According to PBEsol on r²SCAN geometries, F on O's site (1.9 Å into the orthorhombic Hf0.5Zr0.5O2 from the electrode's outer plane that the polarization points away from; nearest its centre are F at 0.0 Å, Hf at 2.2 Å and W at 2.3 Å) in a stack of slab of orthorhombic Hf0.5Zr0.5O2 between the (001) faces of two tungsten electrodes, with a further 6.0 O atoms per square nanometre (remark: atoms' shifts narrowly missed their lab check; one small model of the interface; the stack has a lower, rebuilt form) has an initial-state Zr 3d XPS shift produced by the defect at a single atomic site 3.7 Å from its center of -0.03 eV and an initial-state O 1s XPS shift produced by the defect at a single atomic site 3.8 Å from its center of 0.08 eV.